We ran r2SCAN on Y$_{2}$Ge$_{3}$ in Immm and found that its ratio of the second-greatest to the greatest of the three principal plasma energies is 0.64, its share of sunlight that a flat surface absorbs is 44 %, its transmittance of daylight through a film 10 nm thick is 20 %, its plasmonic quality −ε1/ε2 at 633 nm is 0.00, its reflectance at 633 nm is 54 % and its contrast of the reflectance between polarisations at 633 nm is 23 points. When Ho3N2 in P-3m1 is calculated with phonons alone in r2SCAN, at 300 K, the mean free path of electrons at 300 K in r2SCAN is 9.4 nm. When P$_{2}$O$_{5}$ in P321 is calculated with r2SCAN, the magnetic moment is 0.0 μB/atom. When ReMnB$_{4}$ in Pmmn is calculated with r2SCAN, the shear modulus is 249 GPa and the Young's modulus is 570 GPa. When Mg$_{13}$ZnSe$_{14}$ in P3m1 is calculated with r2SCAN+rVV10, the formation energy is -1.4 eV/atom. We ran r2SCAN on Mn$_{2}$FeNiB$_{2}$ in Fmm2 and found that its magnetic moment is 1.0 μB/atom. We ran r2SCAN on HfTaCoNiSi2 in R3m and found that its volume is 15 Å³/atom. We ran r2SCAN on Nd$_{2}$LuGa$_{5}$O$_{12}$ in I4$_{1}$22 and found that its largest acousto-optic figure of merit for longitudinal sound is 0.39 10⁻¹⁵ s³/kg, its largest Brillouin figure n⁷p²/ρv is 1.9 10⁻⁹ m² s/kg, its change of the mean refractive index with pressure is -0.75 10⁻³ per GPa and its largest stress-optic coefficient is 3.12 per TPa.